Calculated properties

Calculations on Fe substituting for Cu (site 4 of 5) in CoCu7 (space group P2/m) (1 in 28) with GGA-PBEsol yield a substitution energy of 0.20 eV.
With GGA-PBEsol, we obtain for Si incorporated on the Sb sublattice in Y8Sb3Te4S (space group R-3m, no. 166) (1 in 6) a substitution energy of 0.35 eV.
Calculations on Al incorporated on the Ge sublattice (site 1 of 5) in Sn2Ge6Se7Te (space group Cm, no. 8) (1 in 12) with r²SCAN+rVV10 yield a substitution energy of -0.34 eV.
With r²SCAN, we obtain for S incorporated on the Te sublattice in LaAgSeTe (space group P21/c, no. 14) (1 in 8) a substitution energy of -0.36 eV.